{"formula": "silicon (100)-(2×1) with a single hydrogen on each dimer atom", "case": "etch step (*Si)2(*SiH)SiF + HF(g) + HF(g) → (*Si)2SiF2 + *SiH2 + HF(g) (HF breaking the Si-Si dimer bond, with a second HF as the proton's relay), surface unit cell of 1.18 nm²", "xc": "r2SCAN+rVV10", "remark": "other bonds change too; the product probably lies well above its usual form", "zero-point energy correction to the reaction energy, from separated reactants to separated products [eV]": -0.03}